Cl atom loss from gaseous WOCl4(AsH3) to form WOCl3(AsH3) / r2SCAN-D4//ωB97X-D3(BJ) (remark: not checked against measurements) / energy required to break the bond at T = 0 K 2.80 eV
surface reaction Ta(NH2)Cl2(ads) → Ta(HCl)(NH)Cl(ads) on N-terminated ε-TaN(10-11) / optB88-vdW//rev-vdW-DF2 (remark: the same calculation in rev-vdW-DF2 missed its lab check) / activation energy from the adsorbed reactant 2.54 eV
Al(C2H5)F2 on the Al/Ir-terminated (110) surface of IrAl / detailed balance with unit sticking on r2SCAN+rVV10//rev-vdW-DF2 (remark: the same calculation in rev-vdW-DF2 missed its lab check on binding energies) / desorption rate constant at 200 °C, log10(k/s⁻¹) -6.7 / desorption rate constant at 300 °C, log10(k/s⁻¹) -2.4 / desorption rate constant at 400 °C, log10(k/s⁻¹) 0.6
reaction Ni(tmeda)Cl2* + SiI3* → Ni(tmeda)Cl* + SiClI3* on Ni/Si-terminated NiSi(111), tmeda: tetramethylethylenediamine / r2SCAN+rVV10//rev-vdW-DF2 (remark: this method puts whole depositions too far uphill) / energy of reaction with all species adsorbed separately -0.09 eV
dissociative ionization of gaseous TiClBr2 into TiClBr + Br⁺ + 2 e⁻ by electron impact / ωB97M-V//ωB97X-D3(BJ) (remark: not checked against measurements) / thermochemical threshold at 0 K 15.30 eV
alpha-Al2O3, iridium in an interstitial position, net spin moment: 0 μB for charge -1, 1 μB for charge -2 / HSE06 (remark: the same atoms are lower as another defect; such energies were too low in their lab check) / vertical optical ionization energy, electron to the conduction band, initial charge state -2 3.72 eV / vertical emission energy for recombination of a valence band hole with the defect in charge state -2 4.39 eV
MoO2Cl2 adsorbed on Si(100)-(2×1) with one OH and one H per dimer, all OH on the same side of the row, coverage 0.85 per nm², reacted: 1 of its O on 1 Si, its Mo on 1 Si, inserted into a surface bond, and in the surface 1 Si-Si bond opened / ωB97M-V//r2SCAN+rVV10 (remark: not checked against measurements; other products may be lower) / reactive adsorption energy relative to the gas-phase molecule (negative = exothermic) -1.52 eV
the gas-phase ion-pair formation e⁻ + GaEtCl → GaEt⁺ + Cl⁻ + e⁻ / CCSD(T)//ωB97X-D3(BJ) (remark: not checked against measurements) / thermochemical threshold at 0 K 6.90 eV
Mo(110) with one threefold-site O atom per two top-layer Mo atoms (2×1 periodicity), surface Mo atom (bonded to H, 2 O and 10 Mo; 1.1 Å below the adsorbate-free surface's top heavy atom) beside reacted B2H6 (split into B2H5 (on Mo and O) and H (on Mo)), adsorbed at a surface density of 0.89 × 10¹⁴ per cm² / RPBE ΔSCF on r2SCAN+rVV10 geometries (remark: its lab check passed, but had no case like this; other products may be lower) / binding energy E_b of the molybdenum 3d5/2 level with respect to the Fermi energy after calibration to one experimental line 228.26 eV / Mo 3d5/2 binding energy shift relative to the substrate peak 0.37 eV
non-crystalline HfO2 with 6.7 surface OH groups per square nanometer, reaction InMe3 → InMe2* + Me* (InMe3 = trimethylindium), 1.19 nm² periodic slab model / r2SCAN+rVV10 (remark: one patch of a glass that a learned potential made; the saddle may be that of another motion) / d_TS(In–O) of the bond formed in the reaction 2.31 angstrom / d_TS(C–Hf) of the bond formed in the reaction 2.51 angstrom / In–C separation at the saddle point for the bond that breaks 2.43 angstrom / lower limit of the transition-state imaginary frequency 25 cm^-1
bond breaking in a free PdS molecule to give neutral Pd and S atoms / CCSD(T)//ωB97X-D3(BJ) (remark: not checked against measurements) / energy required to break the bond at T = 0 K 2.67 eV
the reaction CF3* → CF2* + F* on Rh(111) / optB88-vdW//rev-vdW-DF2 (remark: not checked against measurements) / energy of reaction with all species adsorbed separately -0.09 eV
the reaction AlH(CH3)2Cl* + CoCl* → AlH(CH3)Cl* + Co(CH3)Cl* on Al/Co-terminated CoAl(110) / optB88-vdW//rev-vdW-DF2 (remark: this method puts whole depositions too far uphill; the program warned about an electronic state) / energy of reaction with all species adsorbed separately -0.21 eV
LaCuAl3 (No. 107) / r²SCAN / cell parameter a 4.286 angstrom / unit-cell parameter c 10.671 angstrom
unsupported 12-cation-layer Hf0.5Zr0.5O2 (-101) slab cleaved from the monoclinic P21/c phase, layered order with Hf and Zr each on every other plane, no surface passivation / r2SCAN+rVV10 (remark: not checked against measurements; the k-mesh can miss a band edge) / ionisation energy I (mean of top and bottom faces) 6.89 eV / depth of the conduction band minimum below the vacuum level, averaged over both faces 2.55 eV / calculated electronic band gap (counting any surface states) 4.34 eV
wurtzite AlN (P63mc), Ti on Al's site next to interstitial H, charge 0, Cs symmetry / RPBE at r2SCAN's lattice / d(H–Ti) at the defect 1.732 angstrom
GaN, germanium-on-gallium substitution, ground-state configuration in each charge state / r²SCAN (remark: not checked against measurements) / lowest of the three principal elastic dipole components, charge +1, Fermi level pinned to the VBM (positive = lattice dilation) -2.6 eV / elastic dipole tensor, middle principal component, q = +1, E_F at VBM, positive if the defect expands the lattice 0.4 eV / elastic dipole tensor, max. principal value (q = +1, E_F at VBM, > 0 for expansion) 0.4 eV
the gas-phase dissociation CH2ClCH2Cl⁻ (in loosely held pieces) → CH2ClCHCl⁻ (as loosely held pieces) + H, parent molecule: 1,2-dichloroethane / ωB97M-V//ωB97X-D3(BJ) (remark: not checked against measurements) / 0 K dissociation energy 1.52 eV
the reaction Rh(C2H5)(PF3)2* + H* → Rh(PF3)2* + C2H6* on Al/Rh-terminated RhAl(110) / optB88-vdW//rev-vdW-DF2 (remark: this method puts whole depositions too far uphill) / energy of reaction with all species adsorbed separately -0.81 eV
non-crystalline Ga2O3, O atom (bonded to 3 Ga at 1.81 to 2.05 Å), pristine, quenched model 3 / r2SCAN with semicore states (remark: such values missed their lab check; a learned potential made the glass) / ¹⁷O quadrupolar coupling constant C_Q 4.94 MHz
monoclinic (P21/c) Hf0.5Zr0.5O2 where Al and Gd occupy 6.25% and 6.25% of the cation sites and compensating vacancies occupy 3.12% of the O sites, stress-free, Hf14Zr14Al2Gd2O62 SQS supercell, one configuration / r2SCAN+rVV10 (remark: a more distorted form of the stress-free monoclinic phase is lower) / Bader charge of Al (average) 2.59 e / Bader charge of Hf (average) 2.71 e / Bader charge of Zr (average) 2.67 e / Bader charge of Gd (average) 2.20 e / Bader charge of O (average) -1.37 e
gaseous FeH2(CO)4, name: tetracarbonyldihydridoiron / ωB97M-V//ωB97X-D3(BJ) / Fe 3d character of the orbital vacated on vertical ionization 84 % / O 2p character of the orbital vacated on vertical ionization 9 % / C 2p character of the orbital vacated on vertical ionization 6 % / root-mean-square (RMS) radius of the orbital from which the electron is removed in vertical ionization 1.2 angstrom
gas-phase dissociation ZrCp2Cl → ZrCp2 + Cl / r2SCAN-D4//ωB97X-D3(BJ) (remark: not checked against measurements) / energy required to break the bond at T = 0 K 5.21 eV
amorphous gallium zinc oxide (Ga:Zn = 2:1 in atomic ratio) with interstitial hydrogen, charge: -1, geometry: hydroxyl, O–Ga: 1.88 Å, O–Zn: 2.09 Å, H to next O: 2.19 Å / r²SCAN (remark: a learned potential made the glass; this method's wavenumbers just missed their lab check) / O-H stretching mode frequency (harmonic) 3718 cm^-1 / d(O–H) 0.966 angstrom / net Bader charge of H 0.58 e
gaseous Hf(MeCp)2, name: bis(methylcyclopentadienyl)hafnium / B2GP-PLYP-D3(BJ)//ωB97X-D3(BJ) (remark: not checked against measurements; a ground state's spin is unsure) / first vertical ionization energy 5.29 eV / adiabatic ionization energy 5.11 eV / EA_vert 0.14 eV
one Li atom on free-standing graphene with a six-atom hole (one ring) whose 6 rim atoms are replaced by O / rev-vdW-DF2 on r2SCAN+rVV10 geometries (remark: the same calculation in r2SCAN+rVV10 missed its lab check) / −ΔE_ads at the most stable site, relative to the free atom 1.94 eV / energy change from an adatom on the pristine sheet to the most stable site -0.63 eV
rutile TiO2 codoped with 1 Al_Ti and 1 Sb_Ti per 16 f.u., lowest arrangement found, stress-free, space group Fmm2, the ideal rutile cell's axes a ≤ b, single domain at 0 K and fixed strain / LDA (remark: the same calculation in r2SCAN+rVV10 missed its lab check; the cell is polar, so this may be a frozen ferroelectric's response; undoped rutile TiO2 comes out much too soft) / ε_r along c between E = −1 and +1 MV/cm 192 / P_ind (1 MV/cm, c axis, stiffer polarity) 16.29 μC cm⁻² / energy storage density at 1 MV/cm in the stiffer direction along the c axis 7.42 J/cm³ / field-induced polarization at 1 MV/cm along c (softer field polarity) 17.59 μC cm⁻² / capacitive energy density at a c-axis field of 1 MV/cm (dielectrically softer polarity) 8.22 J/cm³
gas-phase dissociation PH2(tBu) → PH2 + tBu / B2GP-PLYP-D3(BJ)//ωB97X-D3(BJ) (remark: not checked against measurements) / energy required to break the bond at T = 0 K 2.70 eV
GaN (wurtzite), Nd content 4.17% of cation sites, stress-free, Ga46Nd2N48 SQS supercell, one configuration / r²SCAN (remark: the same calculation in r2SCAN+rVV10 missed its lab check) / high-frequency dielectric constant perpendicular to the c axis 5.57 / electronic dielectric constant along [0001] 5.71
(101)-oriented alpha-cristobalite SiO2 with a silanol number of 4.9 OH/nm2 (all single silanols), reaction O-SiH2(NEt2)* + NH2 → O-SiH2(NEtCHMe)* + NH3 (hydrogen abstraction by a radical; following O-H* + SiH2(NEt2)2 → O-SiH2(NEt2)* + HNEt2; the grafted Si is bonded to one O of the surface), computational cell spanning 1.63 nm^2 / HSE06-D3(BJ)//r2SCAN+rVV10 with a CCSD(T) cluster correction (remark: not checked against measurements) / reaction energy from separated reactants to separated products -0.57 eV / ΔE (separated reactants → adsorbed products, before desorption) -0.70 eV / E_des of the gas-phase product 0.13 eV
an isolated pair of neutral Li and Sr atoms, lowest electronic state found, relative to the separate atoms / scalar-relativistic CCSD(T) (remark: not checked against measurements) / pair potential V(r) at r = 0.1 Å 7940.8 eV / pair potential V(r) at r = 0.125 Å 5504.5 eV / pair potential V(r) at r = 0.15 Å 3985.0 eV / pair potential V(r) at r = 0.2 Å 2298.9 eV / pair potential V(r) at r = 0.25 Å 1471.6 eV / pair potential V(r) at r = 0.3 Å 1017.6 eV
gaseous n-C3F7OCF=CF2⁺, doublet, cation of: perfluoro(propyl vinyl ether) / ωB97X-D3(BJ) / lowest Hirshfeld (stockholder) charge at any one fluorine centre -0.06 e / most positive Hirshfeld charge on a single F atom 0.06 e / lowest Hirshfeld (stockholder) charge at any one carbon centre 0.14 e / most positive Hirshfeld charge on a single C atom 0.30 e / Hirshfeld partial charge on oxygen -0.06 e / lowest Hirshfeld spin population among the fluorine atoms 0.00